{"compound": "Cs6PtCl2", "space_group": "Pnnm", "method": "r²SCAN+rVV10", "5d-projected local density of states at the Fermi level per eV per platinum atom": 0.010, "3p-projected local density of states at the Fermi level per eV per chlorine atom": 0.010}
{"compound": "Pd7BiP2", "space_group": "No. 139", "method": "r²SCAN", "interband contribution to ε_2 at 3 eV": 13, "interband contribution to ε_2 at 5 eV": 7.1}
{"compound": "Ti5TaNb6", "space_group": "Cmmm", "method": "r²SCAN", "formation energy [eV/atom]": 0.07}
{"compound": "PtCuGa4", "space_group": "No. 123", "method": "r²SCAN", "stiffness coefficient c11 [GPa]": 152, "stiffness coefficient c12 [GPa]": 69.2, "stiffness coefficient c13 [GPa]": 98.2, "stiffness coefficient c33 [GPa]": 147, "stiffness coefficient c44 [GPa]": 41.1, "stiffness coefficient c66 [GPa]": 22.9}
{"compound": "FeRh12B6", "space_group": "No. 204", "method": "r²SCAN", "3d-projected local density of states at the Fermi level per eV per iron atom": 0.33, "4d-projected local density of states at the Fermi level per eV per rhodium atom": 0.63, "2p-projected local density of states at the Fermi level per eV per boron atom": 0.071}
{"compound": "Nb(O2)F5", "space_group": "No. 44", "method": "r²SCAN+rVV10", "main component V_zz of the EFG tensor at Nb [×10²¹ V/m²]": 21.5, "asymmetry parameter of the electric field gradient at Nb": 0.01, "Nb quadrupolar coupling magnitude [MHz]": 166, "highest zero-field quadrupole resonance frequency of the Nb nuclei [MHz]": 27.7}
{"compound": "Zn2GeTe4", "space_group": "No. 121", "method": "r²SCAN+rVV10", "stiffness coefficient c11 [GPa]": 51.9, "stiffness coefficient c12 [GPa]": 18.7, "stiffness coefficient c13 [GPa]": 30.0, "stiffness coefficient c33 [GPa]": 53.1, "stiffness coefficient c44 [GPa]": 30.7, "stiffness coefficient c66 [GPa]": 22.4}
{"compound": "Sr3Mn2TiO9", "space_group": "No. 164", "method": "r²SCAN+U", "bulk elastic modulus [GPa]": 189}
{"compound": "CuP2", "space_group": "No. 14", "method": "r²SCAN", "valence-band hole effective mass at an angle of 25° to the reciprocal axis a* [mₑ]": 0.46, "m*_h,b [mₑ]": 0.49, "effective hole mass along a direction tilted 25° from the c axis [mₑ]": 0.86}
{"compound": "Rb4Pa3UO12", "space_group": "Im-3m", "method": "r²SCAN shifted to the HSE06 gap", "direct-transition absorption onset at α = 10 × 10⁴ cm⁻¹ [eV]": 6.05, "optical absorption coefficient for vertical transitions at a wavelength of 589 nm [per μm]": 0.00, "maximum theoretical PV efficiency for a 0.5-micrometer-thick absorber (direct absorption only) [%]": 0.0}
{"compound": "Sr4Cu2Au5", "space_group": "No. 10", "method": "r²SCAN", "reflectance (λ = 450 nm) [%]": 46, "reflectance (λ = 550 nm) [%]": 49, "reflectance (λ = 633 nm) [%]": 49, "reflectance (λ = 650 nm) [%]": 49}
{"compound": "C30H20Cd3N14S12", "space_group": "No. 2", "method": "r²SCAN+rVV10", "E(VB) − E(VB−1) [eV]": 0.05}